Simulation summary

Crystal & Space group & Method & States at Fermi level with spin-orbit coupling [per eV per atom] \\
\hline
Sc$_4$ZnC$_2$Sb & P$\bar{6}$m2 & DFT (r2SCAN) & 0.38 \\